Simulation summary

With r2SCAN, we obtain for GaNV₃ [Cmcm] a density of states within about 0.4 eV of the Fermi level of 0.718 states/eV per atom and a highest zone-centre vibration of the computed cell of 647.6 cm⁻¹. With HSE06, we obtain for Hf₂O₈TaY [I-4m2] a theoretical band gap of 4.72 eV. With HSE06, we obtain for Nb3Ru4Al [I4/mmm] a volume of 14.9 Å³ per atom. Calculations on GaAlB2N4 [Amm2] (-0.75% biaxial strain in the (001) plane) with r2SCAN yield a longest distance from Ga to its first shell of neighbours of 1.886 Å and a strain normal to the (001) plane of 0.493 %. Calculations on Cu₄Sn [I4/m] with optPBE-vdW yield a theoretical band gap of 0.00 eV. With HSE06, we obtain for AsGa₃InSb₃ [Cm] (under an applied pressure of 3 GPa) a density of states within about 0.2 eV of the Fermi level of 0.334 states/eV per atom. Calculations on Br₆KNaPb₂ [R3] (+2.4% uniaxial deformation along [1-100], cell otherwise fixed) with PBEsol yield an energy relative to the unstrained cell of 1.667 meV/atom and a uniaxial stress, positive in tension of 0.625 GPa. Calculations on Hf₃NbS₈ [P-3m1] with HSE06 yield a density of states within about 0.4 eV of the Fermi level of 0.298 states/eV per atom. With HSE06, we obtain for D022 NbAl3 [I4/mmm] (-1.5% uniaxial strain along [100]) (remark: without LO-TO splitting) a highest zone-center phonon frequency of 372 cm⁻¹. With DD-r2SCANH, we obtain for Ba2AuAs [R-3m] a theoretical smallest direct gap of 1.132 eV. With PET-OMat-S (machine-learned potential), we obtain for AgY₂ [I4/mcm] (remark: without LO-TO splitting) a highest zone-center phonon frequency of 136 cm⁻¹. With PBEsol, we obtain for CCuNS [P6₃mc] a formation energy of 0.14 eV per atom.